formula  symmetry  case  method  net magnetic moment μ [μ_B/atom]
CoNiFe6  Cmmm  +2.25% shear strain between [010] and [100]  r²SCAN+rVV10  2.34
tetragonal TiAu₂Ga  P4/mmm, #123  -  LDA (VWN)  0.00